Simulation summary

crystal  symmetry  case  method  outward relaxation of surface Hf atoms relative to the slab center [Å]  outward relaxation of surface Si atoms relative to the slab center [Å]
orthorhombic Hf₄Al₁₁Si  Pmmm  (114) facet, Hf₄Al₁₁Si-terminated, with Hf₄Al₁₁Si beneath  r²SCAN  -0.09  0.12